Calculated properties

Calculations on antifluorite Rb2O with r2SCAN yield a density-of-states mass of the electrons of 0.37 mₑ, an electron mass in the lightest direction of 0.37 mₑ, an electron mass in the heaviest direction of 0.37 mₑ, an electrons' distance to the next band at their edge of 3.16 eV, a density-of-states mass of the holes of 15.16 mₑ and a hole mass in the lightest direction of 4.33 mₑ.
With r2SCAN, we obtain for CsGeAs3O6 (space group R3m) a density-of-states mass of the electrons of 0.65 mₑ, an electron mass in the lightest direction of 0.36 mₑ, an electron mass in the heaviest direction of 2.87 mₑ, an electrons' distance to the next band at their edge of 0.91 eV, a density-of-states mass of the holes of 14.76 mₑ and a hole mass in the lightest direction of 7.17 mₑ.
With r2SCAN+rVV10, we obtain for BiYOS2 (space group P4/nmm) a density-of-states mass of the electrons of 0.97 mₑ, an electron mass in the lightest direction of 0.13 mₑ, an electron mass in the heaviest direction of 6.44 mₑ, an electrons' distance to the next band at their edge of 0.20 eV, a density-of-states mass of the holes of 1.05 mₑ and a hole mass in the lightest direction of 0.11 mₑ.
In the lab, PbS (Fm-3m) shows an electron mass of 0.1 m_e and a hole mass of 0.1 m_e (approximate). With r2SCAN, we obtain for PbS (space group Immm) a density-of-states mass of the electrons of 0.59 mₑ, an electron mass in the lightest direction of 0.24 mₑ, an electron mass in the heaviest direction of 0.60 mₑ, an electrons' distance to the next band at their edge of 0.46 eV, a density-of-states mass of the holes of 0.92 mₑ and a hole mass in the lightest direction of 0.25 mₑ.
Calculations on ThTe2I2 (space group C2/m) with r2SCAN yield a density-of-states mass of the electrons of 1.44 mₑ, an electron mass in the lightest direction of 0.13 mₑ, an electron mass in the heaviest direction of 4.56 mₑ, an electrons' distance to the next band at their edge of 1.02 eV, a density-of-states mass of the holes in r2SCAN of 3.50 mₑ and a hole mass in the lightest direction of 0.67 mₑ.
Calculations on LiMnSb (space group P4/nmm) with r2SCAN+rVV10 yield a density-of-states mass of the electrons of 3.47 mₑ, an electron mass in the lightest direction of 1.27 mₑ, an electron mass in the heaviest direction of 2.17 mₑ, an electrons' distance to the next band at their edge of 0.00 eV, a density-of-states mass of the holes of 2.86 mₑ and a hole mass in the lightest direction of 0.73 mₑ.
With r2SCAN+rVV10, we obtain for PdTl2I4 (space group P4/mmm) a density-of-states mass of the electrons of 0.70 mₑ, an electron mass in the lightest direction of 0.38 mₑ, an electron mass in the heaviest direction of 2.86 mₑ, an electrons' distance to the next band at their edge of 2.87 eV, a density-of-states mass of the holes of 0.51 mₑ and a hole mass in the lightest direction of 0.35 mₑ.
Calculations on NiCdO2 (space group Fd-3m) with r2SCAN+U yield a density-of-states mass of the electrons of 0.22 mₑ, an electrons' least distance to the next band, among the states near their edge of 1.95 eV, an electron mass in the lightest direction of 0.23 mₑ, an electron mass in the heaviest direction of 0.23 mₑ, an electrons' distance to the next band at their edge of 2.11 eV and a density-of-states mass of the holes of 4.96 mₑ.
Experimentally, AlSb (F-43m) has an electron mass of 0.3 m_e (approximate) and a hole mass of 0.39 m_e. Calculations on wurtzite AlSb with r2SCAN+rVV10 yield a density-of-states mass of the electrons of 2.27 mₑ, an electron mass in the lightest direction of 0.27 mₑ, an electron mass in the heaviest direction of 0.36 mₑ, an electrons' distance to the next band at their edge of 1.30 eV, a density-of-states mass of the holes of 0.92 mₑ and a hole mass in the lightest direction of 0.50 mₑ.
With r2SCAN+rVV10, we obtain for In6Te2Se7 (space group Cm) a density-of-states mass of the electrons of 0.121 mₑ, an electron mass in the lightest direction of 0.126 mₑ, an electron mass in the heaviest direction of 0.128 mₑ, an electrons' distance to the next band at their edge of 1.21 eV, a density-of-states mass of the holes of 5.92 mₑ and a hole mass in the lightest direction of 1.113 mₑ.
With r2SCAN+rVV10, we obtain for TlOBr (space group Pmmn) a density-of-states mass of the electrons of 0.207 mₑ, an electron mass in the lightest direction of 0.182 mₑ, an electron mass in the heaviest direction of 0.238 mₑ, an electrons' distance to the next band at their edge of 2.44 eV, a density-of-states mass of the holes of 4.885 mₑ and a hole mass in the lightest direction of 0.748 mₑ.
Calculations on Bi2IrCoZr2 (space group I-42d) with r2SCAN+rVV10 yield a density-of-states mass of the electrons of 2.24 mₑ, an electron mass in the lightest direction of 1.02 mₑ, an electron mass in the heaviest direction of 4.51 mₑ, an electrons' distance to the next band at their edge of 0.13 eV, a density-of-states mass of the holes of 0.58 mₑ and a hole mass in the lightest direction of 0.49 mₑ.
Calculations on InSeBr (space group Pmn21) with r2SCAN+rVV10 yield a density-of-states mass of the electrons of 0.27 mₑ, an electron mass in the lightest direction of 0.24 mₑ, an electron mass in the heaviest direction of 0.31 mₑ, an electrons' distance to the next band at their edge of 0.67 eV, a density-of-states mass of the holes of 2.02 mₑ and a hole mass in the lightest direction of 1.22 mₑ.
Calculations on Si7AsH7 (space group Pm) with r2SCAN+rVV10 yield a density-of-states mass of the electrons of 0.51 mₑ, an electron mass in the lightest direction of 0.14 mₑ, an electron mass in the heaviest direction of 1.34 mₑ, an electrons' distance to the next band at their edge of 1.06 eV, a density-of-states mass of the holes of 1.84 mₑ and a hole mass in the lightest direction of 0.17 mₑ.
Calculations on cubic perovskite MnTlCl3 with r2SCAN+U+rVV10 yield a density-of-states mass of the electrons of 0.92 mₑ, an electrons' least distance to the next band, among the states near their edge of 0.43 eV, an electron mass in the lightest direction of 0.44 mₑ, an electron mass in the heaviest direction of 0.44 mₑ, an electrons' distance to the next band at their edge of 0.50 eV and a density-of-states mass of the holes of 13.23 mₑ.
With r2SCAN, we obtain for Zr2PdS4 (space group Pm) a density-of-states mass of the electrons of 0.58 mₑ, an electron mass in the lightest direction of 0.32 mₑ, an electron mass in the heaviest direction of 1.37 mₑ, an electrons' distance to the next band at their edge of 0.36 eV, a density-of-states mass of the holes of 0.93 mₑ and a hole mass in the lightest direction of 0.48 mₑ.